Calculated properties

a single Zr adatom on Mg(0001)
functional: r²SCAN+rVV10
d_min(adatom–Mg) at the saddle point of the lowest-energy hopping path: 2.84 Å
transition-state height above the clean surface's topmost atom, for the lowest-barrier hop: 2.01 Å
abs(μ_spin) on the adatom (Hirshfeld, easiest-hop saddle): 2.38 Bohr magnetons